WC in #187, free-standing (0001) nanofilm (thickness 0.71 nm), thickness 5 atomic layers, two W-terminated surfaces, plus an ordered top-side O adlayer, areal density 6.8 at./nm² / r²SCAN / relaxed d_1,2 (top layer = 1) 1.385 Å / relaxed d_2,3 (top layer = 1) 1.431 Å / relaxed d_3,4 (top layer = 1) 1.441 Å
HfN in #225, free-standing (110) nanofilm (thickness 1.75 nm), number of atomic layers N = 11 / r²SCAN (remark: magnetic here, unlike the bulk, perhaps spuriously) / relaxed d_1,2 (top layer = 1) 1.448 Å / relaxed d_2,3 (top layer = 1) 1.658 Å / relaxed d_3,4 (top layer = 1) 1.608 Å
Ru₂Al₃ in #139, free-standing (001) nanofilm (thickness 0.71 nm), atomic layers: 5, termination: Al on Ru (both surfaces), as-cut outer layer spacing: 1.26 Å / r²SCAN / relaxed d_1,2 (top layer = 1) 1.170 Å / relaxed d_2,3 (top layer = 1) 1.541 Å / relaxed d_3,4 (top layer = 1) 1.541 Å
Al2Sc in Fd-3m, free-standing 1.07 nm thick (100) film, 11 atomic layers, both faces Al-terminated / r²SCAN / relaxed d_1,2 (top layer = 1) 0.991 Å / relaxed d_2,3 (top layer = 1) 0.899 Å / relaxed d_3,4 (top layer = 1) 0.932 Å
MoP in #187, free-standing (0001) nanofilm (thickness 3.02 nm), thickness 19 atomic layers, two Mo-terminated surfaces, plus an ordered top-side O adlayer, areal density 5.5 at./nm² / r²SCAN / relaxed d_1,2 (top layer = 1) 1.481 Å / relaxed d_2,3 (top layer = 1) 1.651 Å / relaxed d_3,4 (top layer = 1) 1.580 Å